Task: estimate the r2SCAN's bands fitted to HSE06's (with spin-orbit coupling) result for orthorhombic CuBSeS (I2_12_12_1, no. 24) (temperature: 300, bands: hse06, carriers: holes, doping: 19).
Answer: band gap of the bands used, in HSE06 with spin-orbit coupling 2.55 eV

Q: What does r2SCAN's bands fitted to HSE06's (with spin-orbit coupling) give for trigonal MgLi2S2 (P-3m1, no. 164) (temperature: 300, bands: hse06, carriers: holes, doping: 19)?
A: The band gap of the bands used, in HSE06 with spin-orbit coupling is 4.62 eV.

Q: What does r2SCAN's bands fitted to HSE06's (with spin-orbit coupling) give for BeO (Pbca) (temperature: 300, bands: hse06, carriers: holes, doping: 19)?
A: The band gap of the bands used, in HSE06 with spin-orbit coupling is 9.19 eV.

Task: estimate the r2SCAN's bands fitted to HSE06's (with spin-orbit coupling) result for tetragonal Al2GeI2 (I-4m2, no. 119) (temperature: 300, bands: hse06, carriers: holes, doping: 19).
Answer: band gap of the bands used, in HSE06 with spin-orbit coupling 2.04 eV

Q: What does r2SCAN's bands fitted to HSE06's (with spin-orbit coupling) give for monoclinic Ca2Rb2TeO6 (C2/m, no. 12)?
A: The band gap of the bands used, in HSE06 with spin-orbit coupling is 4.39 eV.

Q: What does r2SCAN's bands fitted to HSE06's (with spin-orbit coupling) give for tetragonal TiPbO3 (temperature: 300, bands: hse06, carriers: holes, doping: 19)?
A: The band gap of the bands used, in HSE06 with spin-orbit coupling is 3.19 eV.

Q: What does r2SCAN's bands fitted to HSE06's (with spin-orbit coupling) give for zinc-blende InP (F-43m) (temperature: 300, bands: hse06, carriers: electrons, doping: 19)?
A: The band gap of the bands used, in HSE06 with spin-orbit coupling is 1.35 eV.

Task: estimate the r2SCAN's bands fitted to HSE06's (with spin-orbit coupling) result for ZnBe4Se5 (R3m) (temperature: 300, bands: hse06, carriers: holes, doping: 19).
Answer: band gap of the bands used, in HSE06 with spin-orbit coupling 2.90 eV

Task: estimate the r2SCAN's bands fitted to HSE06's (with spin-orbit coupling) result for rhombohedral CaLi4SeS2 (R-3m, no. 166) (temperature: 300, bands: hse06, carriers: holes, doping: 19).
Answer: band gap of the bands used, in HSE06 with spin-orbit coupling 3.80 eV

Task: estimate the r2SCAN's bands fitted to HSE06's (with spin-orbit coupling) result for defect chalcopyrite Ga2ZnTe4 (I-4, no. 82) (temperature: 300, bands: hse06, carriers: holes, doping: 19).
Answer: band gap of the bands used, in HSE06 with spin-orbit coupling 1.59 eV

Q: What does r2SCAN's bands fitted to HSE06's (with spin-orbit coupling) give for orthorhombic GeP2 (Pnma, no. 62) (temperature: 300, bands: hse06, carriers: holes, doping: 19)?
A: The band gap of the bands used, in HSE06 with spin-orbit coupling is 1.91 eV.

Q: What does r2SCAN's bands fitted to HSE06's (with spin-orbit coupling) give for orthorhombic ZnMgO2 (Pmc2_1, no. 26) (temperature: 300, bands: hse06, carriers: holes, doping: 19)?
A: The band gap of the bands used, in HSE06 with spin-orbit coupling is 3.84 eV.